DFT results

* Ga₂Al₅As₄Sb₃ in No. 160, neutral vacancy on the Sb sublattice (V_{Sb}) (site 3 of 3), 42-atom cell, μi = μi(pure element): SevenNet-l3i5 (machine-learned potential) E_f 2.31 eV
* NiAl2 in I4/mmm, In substituting for Al (10-fold site), 1 in 20: r²SCAN substitutional energy 0.68 eV
* RhSn₂ intermetallic in No. 140, Ir at the Rh position (Ir_{Rh}), substituted fraction x = 1/8: PET-MAD-S 1.6 (machine-learned potential) substitutional energy 0.52 eV
* Ti₃TaCoAl₅ intermetallic in No. 99, (110) facet, t_film = 5.9 Å: PBEsol surface energy per unit area 2.06 J/m2
* HfTaNb intermetallic in No. 156, (11-20) facet, t_film = 11.7 Å: PBEsol surface energy per unit area 2.23 J/m2
* TiHf₂C₂N in No. 156: r²SCAN-L density of states within about 0.4 eV of the Fermi energy 0.218 states/eV per atom
* magnesium hafnium oxide Mg₂HfO₄ in No. 12, (100) facet, t_film = 5.3 Å: HSE06 surface energy per unit area 0.76 J/m2
* tantalum niobium carbide Ta₄Nb₂C₅ in No. 12, (110) facet, t_film = 13.5 Å: r²SCAN vacuum work function 3.59 eV
* Pd₃Cu₅ intermetallic in No. 65: rSCAN theoretical energy gap 0.00 eV
* barium zirconium oxide Ba₂Zr₆O₁₃ in No. 12, neutral Ba antisite on the Zr site (Ba_{Zr}) (site 2 of 3), 42-atom cell, μi = μi(pure element): HSE06 (remark: doubtful: it includes the strain energy of another functional's geometry) E_f -0.61 eV
* ZrZn₃ intermetallic in No. 221, W at the Zr position (W_{Zr}), substituted fraction x = 1/8: r²SCAN+SOC density of states within about 0.4 eV of the Fermi energy 0.544 states/eV per atom
* PbClI in P3m1, sheet, 3 layers: rev-vdW-DF2 (remark: doubtful) ionization potential (IP) 6.40 eV
* KNaCdSnS₄(100) slab in No. 82, t_film = 10.5 Å: SCAN+rVV10 (remark: doubtful: it includes the strain energy of another functional's geometry) surface energy per unit area 0.44 J/m2
* lanthanum platinum iodide LaPtI in No. 164: PET-MAD-S 1.6+D3(BJ) (machine-learned potential) (remark: doubtful: it relaxed to a cell whose proportions differ from the given one's by over 8%) lowest q = 0 optical phonon frequency ν_opt (minus sign if imaginary) 38.76 cm-1
* Ga₄Al₂N₅P in No. 8, neutral vacancy on the N sublattice (V_{N}) (site 3 of 5), 36-atom cell, μi = μi(pure element): LDA (remark: doubtful: it includes the strain energy of another functional's geometry) E_f 4.83 eV
* Sn₃Ge₂Si₇ in No. 156, P at the Si position (P_{Si}) (site 7 of 7), substituted fraction x = 1/21: r²SCAN+SOC theoretical E_LUMO − E_HOMO 0.000 eV
* PtAuGa₂ intermetallic in No. 26: HSE06 ΔHf -0.54 eV atom⁻¹
* CaPb2Br6, neutral Pb-on-Br antisite (next to 3 Pb) in a sheet, 27-atom cell: r²SCAN (remark: doubtful) electron affinity (EA) 4.46 eV
* SrAuBi intermetallic in No. 186, (11-20) facet, t_film = 4.8 Å: HSE06 electron affinity (EA) 2.95 eV
* Ba₃Sr₂CaPd₃Ag₃ in No. 5: vdW-DF average volume per atom 31.9 Å³ per atom
* Mg₄In₃Ga₂ intermetallic, (110) slab, slab thickness of about 8 Å, indexed in the ordered cell, In atoms nearest the surface replaced with Cd: LDA density of states within about 0.2 eV of the Fermi energy 0.377 states/eV per atom
* Ba₃Au intermetallic in No. 63, (110) facet, t_film = 4.2 Å: TM vacuum work function 2.38 eV
* strontium magnesium germanide SrMgGe in No. 62, (100) facet, t_film = 15.5 Å: r²SCAN vacuum work function 4.24 eV
* neptunium palladium silicide NpPd₂Si₂ in No. 139: PBEsol (remark: not the ground state) theoretical energy gap 0.00 eV
* FeIr3Zn2 in Cmmm: PBEsol lowest q = 0 optical phonon frequency ν_opt (minus sign if imaginary) 42.65 cm-1
* MgZnSSe in No. 8, P at the Se position (P_{Se}) (next to 4 Zn), 11.1% P substitution: LAK (remark: doubtful) total spin moment per cell 1 μ_B
* ε-dititanium nitride in No. 136: r²SCAN density of states within about 0.2 eV of the Fermi energy 0.454 states/eV per atom
* yttrium ruthenium cobalt silicide Y₂RuCoSi₂ in No. 115: LDA density of states within about 0.4 eV of the Fermi energy 0.609 states/eV per atom
* LaNiO₆I in No. 149: CHGNet 0.3.0+D3(BJ) (machine-learned potential) (remark: without LO-TO splitting) highest-frequency Γ mode without LO–TO splitting 705 cm-1
* strontium lanthanum silicide SrLaSi₃ in No. 63, (001) facet, t_film = 14.1 Å: r²SCAN+SOC vacuum work function 2.99 eV
* vanadium copper nickel phosphide V₁₈CuNi₂P₃ in No. 143: SevenNet-l3i5 (machine-learned potential) (remark: doubtful: it includes the strain energy of another functional's geometry) ΔHf -0.35 eV atom⁻¹
* Sc₂NiZn₃ intermetallic in No. 166, neutral Sc antisite on the Ni site (Sc_{Ni}), 24-atom cell, μi = μi(pure element): r²SCAN E_f 1.08 eV